First-principles data

crystal, symmetry, functional, result
TiAu4, I4/m, BEEF-vdW, electronic density of states near the Fermi level (within about 0.4 eV) 0.841 states/eV per atom
MgHg3Se4, Pm-3m, DFT-r2SCAN, electronic density of states near the Fermi level (within about 0.4 eV) 0.334 states/eV per atom; highest Γ-point phonon frequency of the simulation cell 163.3 cm^-1
tetragonal Y4Rh4PbSi3, #107, DFT (LDA), electronic density of states near the Fermi level (within about 0.4 eV) 0.734 states/eV per atom
monoclinic HfTe3, #11, rVV10, electronic density of states near the Fermi level (within about 0.4 eV) 0.360 states/eV per atom
tetragonal La3YSc4Sb4, #107, HISS, electronic density of states near the Fermi level (within about 0.4 eV) 0.615 states/eV per atom
Li3MgSc4Pt4, P-1, DFT-r2SCAN, electronic density of states near the Fermi level (within about 0.4 eV) 0.577 states/eV per atom; highest Γ-point phonon frequency of the simulation cell 491.8 cm^-1; alloy formation enthalpy from the Cmcm parent compounds MgScPt and LiScPt 2.607 meV/atom
tetragonal Hf4Ta4Se3S, #107, DFT-r2SCAN, electronic density of states near the Fermi level (within about 0.4 eV) 0.484 states/eV per atom
monoclinic Pt3Cd2, #12, vdW-DF3-opt2, electronic density of states near the Fermi level (within about 0.4 eV) 0.568 states/eV per atom
tetragonal In2ScTi5Ag4, #139, DFT-r2SCAN, electronic density of states near the Fermi level (within about 0.4 eV) 0.790 states/eV per atom; spin polarisation in the vicinity of the Fermi level 10.75 %; highest Γ-point phonon frequency of the simulation cell 255.0 cm^-1; maximum site-projected spin moment 1.208 μB
tetragonal VRhPtZn, #119, r2SCAN+D3(BJ)-ATM, electronic density of states near the Fermi level (within about 0.4 eV) 0.586 states/eV per atom; spin polarisation in the vicinity of the Fermi level 36.70 %; maximum site-projected spin moment 0.931 μB
hexagonal La2ZnCd3, #187, LDA+SOC, electronic density of states near the Fermi level (within about 0.4 eV) 0.826 states/eV per atom
W4Si7Ge, Imm2, r2SCAN+SOC, electronic density of states near the Fermi level (within about 0.4 eV) 0.114 states/eV per atom; alloy formation enthalpy from the I4/mmm parent compounds WSi2 and WGe2 11.16 meV/atom
Zr4CP3, Pm-3m, MS0, electronic density of states near the Fermi level (within about 0.4 eV) 0.374 states/eV per atom
monoclinic CaRu2S5O, #8, DFT-PBEsol, electronic density of states near the Fermi level (within about 0.4 eV) 0.450 states/eV per atom; highest Γ-point phonon frequency of the simulation cell 497.0 cm^-1
Zr2Ti3MoC6, P4/mmm, DFT-r2SCAN, electronic density of states near the Fermi level (within about 0.4 eV) 0.314 states/eV per atom
orthorhombic Y2MnFe3Al4C2, #69, vdW-DF-cx, electronic density of states near the Fermi level (within about 0.4 eV) 0.629 states/eV per atom